r2SCAN-L predicts that AlPt2 (space group Fm-3m) (on the lattice of Au2Al) has a density of electronic states g(E) within roughly 0.2 eV on either side of the Fermi level of 0.299 states/eV per atom and a ⟨vF⟩ of 9.764 10⁵ m/s.

r2SCAN+SOC gives RuWCN (space group I41md) a density of electronic states g(E) within roughly 0.2 eV on either side of the Fermi level of 0.566 states/eV per atom.

TPSS gives Ta2WTi (space group F-43m) a density of electronic states g(E) within roughly 0.2 eV on either side of the Fermi level of 1.413 states/eV per atom and a ⟨vF⟩ of 4.799 10⁵ m/s.

PBEsol gives ZrTi3C2As2 (space group P3m1) (on the lattice of Ti3TaC2As2) (remark: doubtful: the average over energy may be far from the value at the Fermi level itself, and can even change the other way) a density of electronic states g(E) within roughly 0.2 eV on either side of the Fermi level of 0.595 states/eV per atom.

PBEsol predicts that Al3B2As4Sb (space group R3m) has a density of electronic states g(E) within roughly 0.2 eV on either side of the Fermi level of 0.122 states/eV per atom.

r²SCAN predicts that Zr3In2Si (space group P4/mmm) (on the lattice of Zr3In2Al) has a density of electronic states g(E) within roughly 0.2 eV on either side of the Fermi level of 0.560 states/eV per atom, a Drude plasma energy ħω_p averaged over directions of 4.186 eV, an in-plane Drude plasma frequency of 4.958 eV, a Drude plasma energy ħω_p along the c axis of 1.841 eV, an orientation-averaged ρλ product of 16.29 10⁻¹⁶ Ω m² and a basal-plane resistivity scaling figure of merit (ρ0λ) of 11.89 10⁻¹⁶ Ω m².

r2SCAN+D3(BJ) predicts that AlCa2C4 (space group I4/mmm) has a density of electronic states g(E) within roughly 0.2 eV on either side of the Fermi level of 0.514 states/eV per atom.

HSE06 predicts that Au6PdCd (space group I4/mmm) (at 4 GPa) (remark: doubtful) has a density of electronic states g(E) within roughly 0.2 eV on either side of the Fermi level of 0.274 states/eV per atom.